DFT results

Within GGA-PBEsol, rhombohedral Fe5Co4Ni (R-3m, rhombohedral) (under biaxial strain of +2.25% in the (0001) plane, other dimensions fixed) (remark: doubtful) is found to have an E_strain of 16.54 meV/atom.
Within GGA-PBE, orthorhombic AlMoRhCo (Pmmm, orthorhombic) (pressure: 7.5 GPa) is found to have an electronic DOS in a window of about ±0.2 eV centered on the Fermi energy of 1.255 states/eV per atom, an avg. Fermi velocity vF of 2.738 10⁵ m/s, a near-EF spin polarization of 6.36 % and a largest local magnetic moment (spin contribution) of 0.392 Bohr magnetons.
Within r²SCAN, Hf2ZrC3 (Cmcm) is found to have an electronic DOS in a window of about ±0.4 eV centered on the Fermi energy of 0.118 states/eV per atom.
Within MACE-MPA-0 (machine-learned potential), trigonal PbSi5C3Ge3 (P3m1, trigonal) (uniaxial [1-100] strain of +0.75%) is found to have a mean atomic volume of 17.1 Å³/atom.
Within HSE06@PBE, monoclinic ordered In0.5GaAl0.5O3 (Cm, monoclinic) ((001)-plane biaxial strain: +1.6%) is found to have a theoretical direct band gap of 3.900 eV.
tetragonal RuFe2Pd (P4/mmm, tetragonal) (pressure: 8 GPa) was studied in MACE-MPA-0 (machine-learned potential), where its mean atomic volume equals 13.1 Å³/atom.
Within RPBE, a sheet of Hf4Se3S5 (-2.4% biaxial strain in its plane) is found to have an E_vac − E_VBM of 5.51 eV.
cubic PbLi2Sn (Fm-3m, cubic) was studied in GGA-PBE, where its lowest zone-center optical phonon frequency (negative if imaginary) equals -25.06 cm⁻¹.
hexagonal BaSn5 (P6/mmm, hexagonal) was studied in GGA-PBEsol, where its electronic DOS in a window of about ±0.2 eV centered on the Fermi energy equals 0.500 states/eV per atom.
orthorhombic Cs4GaVAs4 (I222, orthorhombic) (under biaxial strain of -3.6% in the (010) plane, other dimensions fixed) was studied in GGA-PBEsol, where its magnetic moment equals 0.00 μ_B/atom.
monoclinic Mg3Al2N4 (C2/c, monoclinic) (uniaxial [001] strain of -3%) was studied in GGA-PBE, where its mean atomic volume equals 10.9 Å³/atom.
Li2TaSbO6 (R-3) was studied in GGA-PBE (remark: without LO-TO splitting), where its highest Γ-point phonon frequency equals 815 cm⁻¹.
Within PET-OMAD-S (machine-learned potential), K2CuAs (Cmcm) (-1.5% biaxial strain in the (001) plane) is found to have an E_strain of 1.635 meV/atom and a half-trace of the in-plane stress tensor (compression negative) of -0.642 GPa.
tetragonal LiCuO (I4/mmm, tetragonal) was studied in HSE06+D3(BJ), where its theoretical direct band gap equals 2.897 eV.
Within GFN1-xTB (tight binding), rhombohedral ordered Ge0.2Si0.8C (R3m, rhombohedral) is found to have a c33 of 422.6 GPa and a c44 of 116.0 GPa.
Within PBE+rVV10L, cubic SnV3Ge4 (P-43m, cubic) is found to have an electronic DOS in a window of about ±0.2 eV centered on the Fermi energy of 1.042 states/eV per atom, a near-EF spin polarization of 88.96 % and a largest local magnetic moment (spin contribution) of 1.014 Bohr magnetons.
Within MACE-MPA-0 (machine-learned potential), trigonal In3PAs2 (P3m1, trigonal) (remark: without LO-TO splitting) is found to have a highest Γ-point phonon frequency of 300 cm⁻¹.
rhombohedral CuZnSn2O6 (R3, rhombohedral) (pressure: 8 GPa) was studied in MACE-MPA-0 (machine-learned potential), where its mean atomic volume equals 11.3 Å³/atom.
Within optB88-vdW, trigonal hafnium ditelluride (P-3m1, trigonal) is found to have an electronic DOS in a window of about ±0.2 eV centered on the Fermi energy of 0.195 states/eV per atom and an avg. Fermi velocity vF of 3.745 10⁵ m/s.
Within r²SCAN, hexagonal hafnium diboride (uniaxial [0001] strain of +0.8%) is found to have a theoretical bandgap energy of 0.00 eV. Measurements on unstrained HfB2 (P6/mmm) find a band gap of 0 eV (a metal, no gap).
monoclinic RuPtGeSi (P21, monoclinic) was studied in GGA-PBEsol, where its formation energy equals -0.45 eV/atom.
Within AM05, orthorhombic Mo2CrN3 (Cmc21, orthorhombic) ((001)-plane biaxial strain: +2.4%) is found to have an electronic DOS in a window of about ±0.4 eV centered on the Fermi energy of 0.652 states/eV per atom.
Within HSEsol, orthorhombic TiSi2O6 (C222, orthorhombic) is found to have a theoretical direct band gap of 5.929 eV.
monoclinic ordered In0.5Al0.5S0.75Se0.25 (Pm, monoclinic) ((010)-plane biaxial strain: -1.5%) was studied in GW (G0W0@PBE), where its theoretical bandgap energy equals 2.01 eV.